Calculated properties

MgHfAs2 [I4_1/amd, tetragonal] | DFT (r2SCAN) | shear modulus: 56 GPa | Young's modulus: 139 GPa
Hf8Si7Se9 [P-4m2] | r²SCAN+rVV10 | shear modulus: 69 GPa | Young's modulus: 171 GPa
PbHfGe4O12 [C2/m, monoclinic] | r²SCAN+rVV10 | shear modulus: 118 GPa | Young's modulus: 300 GPa
Ti2V2O9 [C2/m, monoclinic] | r²SCAN+rVV10 | shear modulus: 39 GPa | Young's modulus: 99 GPa
Li4Pr2BeSiO8 [P-42m, tetragonal] | DFT (r2SCAN) | shear modulus: 66 GPa | Young's modulus: 172 GPa
Zn4Be3Si3O13 [P-43n, cubic] | DFT (r2SCAN) | shear modulus: 63 GPa | Young's modulus: 165 GPa
Ta3Re [Fm-3m, cubic] | DFT (PBEsol) | shear modulus: 84 GPa | Young's modulus: 228 GPa
Sn2SeS [Pmc21] | r²SCAN+rVV10 | shear modulus: 21 GPa | Young's modulus: 51 GPa